r2SCAN predicts that Mg₂Ir (Cmcm, no. 63) has a bandwidth of hyperbolic dispersion of 0.00 eV and a ⟨ε_2^inter⟩ (800–2500 nm) of 19.
r2SCAN gives HfTi₂Pd₂ (I4/mmm, no. 139) a bandwidth of hyperbolic dispersion of 0.00 eV and a ⟨ε_2^inter⟩ (800–2500 nm) of 48.
r2SCAN gives ScMg₂Zr (P4mm, no. 99) a bandwidth of hyperbolic dispersion of 0.00 eV and a ⟨ε_2^inter⟩ (800–2500 nm) of 43.
r2SCAN predicts that LiYPb2 (P4/mmm) has a bandwidth of hyperbolic dispersion of 0.00 eV and a ⟨ε_2^inter⟩ (800–2500 nm) of 40.
r2SCAN predicts that NdGeSi (Imma, no. 74) has a bandwidth of hyperbolic dispersion of 0.00 eV and a ⟨ε_2^inter⟩ (800–2500 nm) of 45.
r2SCAN gives Ba₂AgZnSn₂ (P6̄m2, no. 187) a bandwidth of hyperbolic dispersion of 0.17 eV and a ⟨ε_2^inter⟩ (800–2500 nm) of 19.
r2SCAN gives Sc₆Cu₅Si (Cmmm, no. 65) a bandwidth of hyperbolic dispersion of 0.00 eV and a ⟨ε_2^inter⟩ (800–2500 nm) of 25.
r2SCAN predicts that SrNi₅P₃ (Cmcm, no. 63) has a bandwidth of hyperbolic dispersion of 0.00 eV and a ⟨ε_2^inter⟩ (800–2500 nm) of 33.
r2SCAN gives CaCu₉Ge₄ (I4/mcm, no. 140) a bandwidth of hyperbolic dispersion of 0.00 eV and a ⟨ε_2^inter⟩ (800–2500 nm) of 45.
r2SCAN gives Ni₂PtSi (Fmmm, no. 69) a bandwidth of hyperbolic dispersion of 0.00 eV and a ⟨ε_2^inter⟩ (800–2500 nm) of 45.
r2SCAN gives La₃NiAg (C2/m, no. 12) a bandwidth of hyperbolic dispersion of 0.00 eV and a ⟨ε_2^inter⟩ (800–2500 nm) of 47.
r2SCAN gives MgPt3Zn2 (Cmmm) a bandwidth of hyperbolic dispersion of 0.00 eV and a ⟨ε_2^inter⟩ (800–2500 nm) of 17.
r²SCAN+rVV10 predicts that 2H-NbS₂ has a bandwidth of hyperbolic dispersion of 0.10 eV and a ⟨ε_2^inter⟩ (800–2500 nm) of 8.8.
r2SCAN predicts that LaAg₂ (Cmcm, no. 63) has a bandwidth of hyperbolic dispersion of 0.00 eV and a ⟨ε_2^inter⟩ (800–2500 nm) of 29.
r2SCAN predicts that WPd₅Ag₂ (I4/mmm, no. 139) has a bandwidth of hyperbolic dispersion of 0.00 eV and a ⟨ε_2^inter⟩ (800–2500 nm) of 39.
r2SCAN predicts that Ni₄IrGa₅ (P4/mmm, no. 123) has a bandwidth of hyperbolic dispersion of 0.00 eV and a ⟨ε_2^inter⟩ (800–2500 nm) of 17.
r2SCAN gives YZrCu2 (P4/mmm) a bandwidth of hyperbolic dispersion of 0.00 eV and a ⟨ε_2^inter⟩ (800–2500 nm) of 34.
r2SCAN gives Zr₄RuPd (Cmmm, no. 65) a bandwidth of hyperbolic dispersion of 0.00 eV and a ⟨ε_2^inter⟩ (800–2500 nm) of 44.
r2SCAN predicts that MgPtGe₂ (Cmcm, no. 63) has a bandwidth of hyperbolic dispersion of 0.00 eV and a ⟨ε_2^inter⟩ (800–2500 nm) of 38.
r2SCAN gives Y2Mg3Ru2 (C2/m) a bandwidth of hyperbolic dispersion of 0.00 eV and a ⟨ε_2^inter⟩ (800–2500 nm) of 40.
r²SCAN+rVV10 predicts that Y₈BiSb₃Te₄ (R3̄m, no. 166) has a bandwidth of hyperbolic dispersion of 0.00 eV and a ⟨ε_2^inter⟩ (800–2500 nm) of 1.3.
r2SCAN gives NiIr (R3̄m, no. 166) a bandwidth of hyperbolic dispersion of 0.00 eV and a ⟨ε_2^inter⟩ (800–2500 nm) of 66.
r2SCAN gives Y5MgAl3 (P63/mcm) a bandwidth of hyperbolic dispersion of 0.00 eV and a ⟨ε_2^inter⟩ (800–2500 nm) of 36.
r2SCAN predicts that Ti₃TaC₂N₂ (R3̄m, no. 166) has a bandwidth of hyperbolic dispersion of 0.00 eV and a ⟨ε_2^inter⟩ (800–2500 nm) of 11.
r2SCAN predicts that PdSe (P63/mmc) has a bandwidth of hyperbolic dispersion of 0.00 eV and a ⟨ε_2^inter⟩ (800–2500 nm) of 47.
r2SCAN predicts that LaPt₂SnSi (P4/nmm, no. 129) has a bandwidth of hyperbolic dispersion of 0.00 eV and a ⟨ε_2^inter⟩ (800–2500 nm) of 25.
r2SCAN gives Pd₃Bi₂Sb (Cmcm, no. 63) a bandwidth of hyperbolic dispersion of 0.00 eV and a ⟨ε_2^inter⟩ (800–2500 nm) of 51.
r2SCAN predicts that Li₂Mg₂NiIrSn₂ (P4̄m2, no. 115) has a bandwidth of hyperbolic dispersion of 0.00 eV and a ⟨ε_2^inter⟩ (800–2500 nm) of 16.
r2SCAN predicts that ScMnNiP₂ (I4̄m2, no. 119) has a bandwidth of hyperbolic dispersion of 0.00 eV and a ⟨ε_2^inter⟩ (800–2500 nm) of 35.
r2SCAN predicts that V₁₂Rh₃Ga (Pmmm, no. 47) has a bandwidth of hyperbolic dispersion of 0.00 eV and a ⟨ε_2^inter⟩ (800–2500 nm) of 75.
r2SCAN predicts that Y3CBi (P4/mbm) has a bandwidth of hyperbolic dispersion of 0.00 eV and a ⟨ε_2^inter⟩ (800–2500 nm) of 24.
r2SCAN predicts that CaLa5Al3 (P63/mcm) has a bandwidth of hyperbolic dispersion of 0.00 eV and a ⟨ε_2^inter⟩ (800–2500 nm) of 38.